With r2SCAN+rVV10, we obtain for Si0.53Al0.47OxNy glass (N/(N+O) = 0.07) (remark: a learned potential made the glass; this method failed its lab check; its conductivities tend to be low) a diffuson thermal conductivity (Allen-Feldman) at 300 K of 1.08 W/(m K) and a thermal diffusivity D at T = 300 K of 0.534 mm²/s.